DFT results

DFT-r2SCAN gives cobalt substituting for indium (CoIn) in InP (charge state -1, 3 unpaired electrons) a distance from Co to P (the 4 nearest P) of 2.33 Å and a stretching force constant between Co and P (the 4 nearest P) of 4.4 eV/Å².